{"compound": "ordered Sr0.25Ca0.75O", "space_group": "Pm-3m", "system": "Fe_Ca, at the defect's most favorable μ limit", "method": "r2SCAN with HSE06 band edges", "defect formation energy at the valence band maximum (q = -2) [eV]": 10.79}
{"compound": "YWO4", "space_group": "Cmmm", "system": "(111) surface plane, top layer O, then O and YW", "method": "r2SCAN+U", "surface formation energy [J/m²]": 0.95}
{"compound": "Al2Mo3O12", "space_group": "Pbcn", "system": "O_i, at the defect's most favorable μ limit", "method": "r2SCAN with HSE06 band edges", "formation energy with the Fermi level at midgap [eV]": 2.54}
{"compound": "monoclinic HfO2", "space_group": "P21/c", "system": "Ta on Hf's site next to Y on Hf's site", "method": "DFT-r2SCAN", "lowest total energy found for defects 4.54 Å apart minus that of the nearest pair in the 0 charge state [eV]": 0.16}
{"compound": "scheelite-type GdVO4", "system": "(101) surface plane, top layer Gd, then O, from the bulk band edges", "method": "DFT-r2SCAN", "electron affinity [eV]": 2.79}
{"compound": "columbite MgNb2O6", "system": "N_O, 8d site (0.24, 0.38, 0.42)", "method": "DFT-HSE06", "remark": "further charges may be stable", "zero-phonon transition energy for electron capture by the q = 0 defect [eV]": 3.23, "Franck–Condon shift for electron capture at charge 0 [eV]": 1.14, "avg. phonon energy (e⁻ capture at q = 0) [meV]": 61, "lower bound on the HR factor for electron capture at charge 0": 18.8, "classical electron capture barrier ΔEb (initial charge 0) [eV]": 0.96, "vertical emission energy for radiative electron capture by the 0 state [eV]": 2.09}
{"compound": "GaN", "system": "Li_Ga-Sc_Ga", "method": "DFT-HSE06", "binding energy of the complex for Li_Ga^{+} + Sc_Ga^{0} → (Li_Ga-Sc_Ga)^{+} (energy released on pairing) [eV]": 0.07, "binding energy of the complex for Li_Ga^{0} + Sc_Ga^{0} → (Li_Ga-Sc_Ga)^{0} (energy released on pairing) [eV]": 0.07, "binding energy of the complex for Li_Ga^{-} + Sc_Ga^{0} → (Li_Ga-Sc_Ga)^{-} (energy released on pairing) [eV]": 0.06, "binding energy of the complex for Li_Ga^{2-} + Sc_Ga^{0} → (Li_Ga-Sc_Ga)^{2-} (energy released on pairing) [eV]": 0.10}
{"compound": "MgCdTe2", "space_group": "Pmn21", "system": "interstitial Te", "method": "r2SCAN+rVV10 with HSE06 band edges", "remark": "further charges may be stable", "no. of unpaired e⁻ (charge +1)": 1, "no. of unpaired e⁻ (charge 0)": 0.00, "no. of unpaired e⁻ (charge -2)": 0.00}